| compound | space group | functional | bulk elastic modulus [GPa] |
|---|---|---|---|
| Be2MgHgSe4 | I-4 | DFT (PBEsol) | 63 |
| kesterite-type SnCu₂MgSe₄ | - | DFT (PBEsol) | 60 |
| RuFe₅ | Cmmm, no. 65 | PET-OMat-S (machine-learned potential) | 150 |
| Al₂PtIrMg₄ | P-6m2, no. 187 | DFT (PBEsol) | 98 |
| HgBe₂MgTe₄ | P-42m, no. 111 | DFT (PBEsol) | 48 |
| Ti₂GeSSe₅ | P3m1, no. 156 | rVV10 | 40 |
| AlGaSc₂N₄ | P4mm, no. 99 | DFT (PBEsol) | 218 |
| AlTa₄Ge | I422, no. 97 | DFT (PBEsol) | 204 |
| Zr₂Si₂SeS | P4mm, no. 99 | DFT (PBEsol) | 118 |
| FeCo3Sn8 | P422 | DFT (PBEsol) | 120 |
| scandium sesquitelluride (Sc₂Te₃) | R-3c, no. 167 | DFT (PBEsol) | 52 |
| Zn₅MgS₃Se₃ | P3m1, no. 156 | DFT (PBEsol) | 67 |
| ZnCoRuHf | F-43m, no. 216 | HSE06 hybrid DFT | 186 |
| Sc₃Ga₂N₅ | C2/m, no. 12 | PET-MAD-S 1.6 (machine-learned potential) | 212 |
| Ba2AgCuS4 | P4/mmm | DFT (PBEsol) | 57 |
| AuAgCs₆O₂ | P-6m2, no. 187 | DFT (PBEsol) | 9 |
| MgSnTe₂ | P3m1, no. 156 | rVV10 | 26 |
| Li2BaCaAs2 | P-3m1 | PET-OMat-S (machine-learned potential) | 40 |
| Zr2PdNi3In2 | P-4m2 | MACE-MPA-0 (machine-learned potential) | 124 |
| VCu₂LiSeS₃ | Cm, no. 8 | DFT-LDA | 31 |
| Lu₄SnC₂Bi | P-6m2, no. 187 | PET-OMat-S (machine-learned potential) | 83 |
| ZnHg₂CdTeS₃ | Cm, no. 8 | Stillinger-Weber (force field) | 67 |
| Mg₆SeSTe₄ | C2/m, no. 12 | PET-OMAD-S (machine-learned potential) | 53 |
| Au₆NbTa₂ | R-3m, no. 166 | HSE06 hybrid DFT | 203 |